Calculated properties

inverse trirutile Mn2TeO6 (P42/mnm) by r2SCAN+U → electron effective mass m* 8.90 m_e
BaLaBi2S6 (P21/c) by r2SCAN+rVV10 → electron effective mass m* 0.58 m_e
Fr2MnF6 (Fm-3m) by r2SCAN+U → electron effective mass m* 9.70 m_e
ZrSnCl6 (P-31c) by r2SCAN+rVV10 → electron effective mass m* 15.00 m_e
Ba2PaAmO6 (R-3m) by r2SCAN → electron effective mass m* 11.00 m_e
Ba2CaPbSe4 (P2/m) by r2SCAN+rVV10 → electron effective mass m* 0.47 m_e
Mg2InMoO6 (P1) by r2SCAN+U → electron effective mass m* 1.60 m_e
C8H5Cl2NO (P21/c) by r2SCAN+rVV10 → electron effective mass m* 1.90 m_e
C13H11N3O7 (P21) by r2SCAN+rVV10 → electron effective mass m* 12.00 m_e
La4N2Se3 (C2/c) by r2SCAN+rVV10 → electron effective mass m* 1.10 m_e
Na2FeSnF6 (P1) by r2SCAN+U → electron effective mass m* 0.87 m_e
WSI (F-43m) by r2SCAN → electron effective mass m* 0.76 m_e
CuS2Cl6 (P-1) by r2SCAN+rVV10 → electron effective mass m* 6.50 m_e
Ba(PF6)2 (P1) by r2SCAN+rVV10 → electron effective mass m* 0.74 m_e
MgTa2S4 (Imm2) by r2SCAN → electron effective mass m* 0.49 m_e
Na3Sc2MoO6 (C2/m) by r2SCAN+U → electron effective mass m* 1.70 m_e
CsRa2Ni2F9 (R3m) by r2SCAN+U → electron effective mass m* 13.00 m_e
Na5CoF8 (Cmmm) by r2SCAN+U → electron effective mass m* 47.00 m_e
RbBiCl14 (P1) by r2SCAN+rVV10 → electron effective mass m* 17.00 m_e
BaCaMo2O8 (I-4m2) by r2SCAN → electron effective mass m* 1.30 m_e
Fr2CrF5 (P4/mmm) by r2SCAN+U → electron effective mass m* 1.70 m_e
C4H10I3NOPb (P212121) by r2SCAN+rVV10 → electron effective mass m* 1.10 m_e
Li2CaTa2O7 (Pnma) by r2SCAN → electron effective mass m* 0.70 m_e
Ra2PaAmO6 (Fm-3m) by r2SCAN → electron effective mass m* 8.80 m_e